Computed values

Task: estimate the LDA result for (Ga, Li) co-doped rutile TiO2 (1 Ti-site Ga and 1 interstitial Li in 16 f.u.) (most stable ordering identified (Cm), optimized at zero stress, undistorted rutile axes labeled so that a ≤ b) (remark: not checked against measurements; the rutile cell can't hold a distortion that may lower it; undoped rutile TiO2 comes out much too soft; includes local shifts around the defects).
Answer: polar displacement parallel to a averaged over titanium sites 0.007 Å, mean Ti polar displacement along the b axis 0.004 Å, mean Ti polar displacement ⟨uc⟩ 0.000 Å and ionic polarisation (point-charge model, formal valences) 1.5 μC cm⁻²

Task: estimate the r2SCAN+rVV10 result for perovskite SrTiO3 with 2 substitutional Na_Sr and 1 V_O in 8 formula units (lowest-energy config. found, stress = 0, SG P1, pseudocubic a ≤ b ≤ c) (remark: not checked against measurements; its symmetry isn't settled; omits the quantum motion that keeps real SrTiO3 non-polar; includes local shifts around the defects).
Answer: polar displacement parallel to a averaged over titanium sites 0.010 Å, mean Ti polar displacement along the b axis 0.041 Å and mean Ti polar displacement ⟨uc⟩ 0.049 Å

Q: What does r2SCAN+rVV10 give for perovskite-type CaTiO3 with 2 Ca replaced by K and 1 O removed, per 8 formula units (min-energy config. found, stress = 0, SG Pm, axes apc ≤ bpc ≤ cpc) (remark: not checked against measurements; the perovskite cell's tilts and polarity may come from its cation order; includes local shifts around the defects)?
A: The polar displacement parallel to a averaged over titanium sites is 0.000 Å, the mean Ti polar displacement along the b axis is 0.017 Å and the mean Ti polar displacement ⟨uc⟩ is 0.065 Å.

Task: estimate the LDA result for perovskite CaTiO3:Cd (1 Cd_Ca per 8 f.u.) (relaxed to zero stress, space group Pm, pseudocubic lattice a ≤ b ≤ c) (remark: not checked against measurements; the perovskite cell's tilts and polarity may come from its cation order; includes local shifts around the defects).
Answer: polar displacement parallel to a averaged over titanium sites 0.000 Å, mean Ti polar displacement along the b axis 0.023 Å and mean Ti polar displacement ⟨uc⟩ 0.040 Å